the Bethe-Salpeter equation (on r2SCAN's bands) run on Na3OCl (Pm-3m) finished: S_1 exciton binding energy (BSE) = 0.765 eV, E(first bright exciton) − E(S_1) = 0.000 meV, energy difference ΔE between the first non-dark singlet state and the lowest singlet state = 0.000 meV, total oscillator strength density of the lowest-lying bright exciton = 2.33 per nm³, f_osc (first bright exciton, optimal polarization) = 2.3 per nm³
the Bethe-Salpeter equation (on r2SCAN's bands) run on antimony trifluoride (C222₁) finished: S_1 exciton binding energy (BSE) = 1.379 eV, E(first bright exciton) − E(S_1) = 0.000 meV, total oscillator strength density of the lowest-lying bright exciton = 6.79 per nm³, f_osc (first bright exciton, optimal polarization) = 20.4 per nm³, exciton singlet–triplet splitting = 1375.8 meV